At the r²SCAN+rVV10 level, a 2D slab of CdSn2O2Br2 in C2/m (3 monolayers) shows an average nearest-neighbor distance of 2.344 angstrom, a z_max − z_min of the atomic positions of 17.44 angstrom and an average layer spacing d_avg of 6.728 angstrom.
According to DFT (r2SCAN), a (010) slab of lithium monophosphide in P2_1/c (9.8 Å thick) has an average nearest-neighbor distance of 2.353 angstrom, a film thickness t from the outermost nuclear positions of 8.680 angstrom and a separation of the closest pair of atoms of 2.094 angstrom.
According to hybrid DFT (HSE06), a (110) slab of RbKS in Pnma (10.6 Å thick) has an average nearest-neighbor distance of 3.121 angstrom, a film thickness t from the outermost nuclear positions of 10.34 angstrom and a separation of the closest pair of atoms of 2.934 angstrom.
According to DFT (r2SCAN), the (010) surface of Ag2SbS3 in Imm2 (11.8 Å film) has an average nearest-neighbor distance of 2.457 angstrom, a film thickness t from the outermost nuclear positions of 9.923 angstrom and a separation of the closest pair of atoms of 2.377 angstrom.
At the DFT (r2SCAN) level, a (100) slab of Ag2Sn in I4/mmm (7.3 Å thick) shows an average nearest-neighbor distance of 2.843 angstrom, a film thickness t from the outermost nuclear positions of 5.434 angstrom and a separation of the closest pair of atoms of 2.835 angstrom.
At the DFT (r2SCAN) level, a (100) slab of Ta4Nb5 in I4/mmm (9.8 Å thick) shows an average nearest-neighbor distance of 2.770 angstrom, a film thickness t from the outermost nuclear positions of 7.922 angstrom and a separation of the closest pair of atoms of 2.723 angstrom.
At the DFT (r2SCAN) level, a (10-10) slab of Ta2Co3Sn in P6_3/mmc (12.9 Å thick) shows an average nearest-neighbor distance of 2.440 angstrom, a film thickness t from the outermost nuclear positions of 11.68 angstrom and a separation of the closest pair of atoms of 2.116 angstrom.
According to DFT-PBEsol, a (100) film of La3Ir (about 11 Å thick, with Pr for the outermost La) has an average nearest-neighbor distance of 2.791 angstrom, a z_max − z_min of the atomic positions of 10.03 angstrom and a minimum distance d_min from a substitution site to any atom in the rest of the slab of 2.615 angstrom.
At the DFT (r2SCAN) level, a (001) slab of Ti3Cu2Al4 in C2/m (20.3 Å thick) shows an average nearest-neighbor distance of 2.519 angstrom, a film thickness t from the outermost nuclear positions of 18.72 angstrom and a separation of the closest pair of atoms of 2.386 angstrom.
At the DFT-PBEsol level, a (11-20) slab of RuAgCu2 in P3m1 (6.6 Å thick) shows an average nearest-neighbor distance of 2.471 angstrom, a film thickness t from the outermost nuclear positions of 5.766 angstrom and a separation of the closest pair of atoms of 2.393 angstrom.
According to hybrid DFT (HSE06), a (11-20) slab of RaCd2P2 in P-3m1 (8.8 Å thick) has an average nearest-neighbor distance of 2.739 angstrom, a film thickness t from the outermost nuclear positions of 6.845 angstrom and a separation of the closest pair of atoms of 2.581 angstrom.
At the DFT (r2SCAN) level, a (010) slab of Ta2Se3 in P2_1/m (6.7 Å thick) shows an average nearest-neighbor distance of 2.482 angstrom, a film thickness t from the outermost nuclear positions of 6.101 angstrom and a separation of the closest pair of atoms of 2.405 angstrom.